Formula & Symmetry & Functional & Volume per atom [Å³/atom] \\
\hline
Co3 Nb2 Pb1 & P6$_3$/mmc, #194 & DFT (PBE) & 14.9 \\